{"formula": "alpha-Al2O3", "sg": "R-3c", "case": "O_i-O_i pair, charge -1, spin 1/2, about C1 symmetry, nucleus: Al with 6 O at 1.84 to 2.04 Å, 1.85 Å from the atom with the most spin", "xc": "DD-PBE0 on HSE06 geometries", "remark": "this charge is never the stable one", "²⁷Al quadrupolar coupling constant [MHz]": -5.61, "Voronoi atomic spin population ρ [electrons]": -0.009}